Computed values

According to PET-OMat-S (machine-learned potential), Ni2SiGe [P2_1] has a mixing energy relative to NiSi and NiGe in the P213 structure of 22.91 meV/atom.